## organosilicate glass (SiCOH) with 25% of its bridges as Si-CH$_2$-Si (Si$_{32}$C$_{16}$O$_{48}$H$_{32}$ model), reaction Si-O + H2O → Si-OH + H-O of one molecule with one Si-O bond, minimum from a search over such bonds
r2SCAN on r2SCAN+rVV10 geometries results
remark: barely checked against measurements; the glass is a bond-switching model; probably about 0.2 eV too low, to judge by coupled cluster on molecules
transition state energy E$_{TS}$ (referenced to the free gas and pristine glass): 0.94 eV

## a-Al$_2$O$_3$ with a surface OH coverage of 7.2 per nm², reaction [C2H3O2]* + AlMe3 → Me* + [C2H3O2]AlMe2* (AlMe3 = trimethylaluminium) at a full inhibitor layer of acetic acid (bound by AcOH + OH* → C2H3O2* + H2O; 5.4 per nm²), less one molecule per cell,, slab cell with a surface area of 1.11 nm²
HSE06-D3(BJ)//r2SCAN+rVV10 results
remark: not checked against measurements; one patch of a glass that a learned potential made; the reference layer relaxed to a lower form; the slab has a lower form
transition-state energy referenced to the reactants at infinite separation: 0.50 eV
barrier height measured from the adsorbed state: 1.98 eV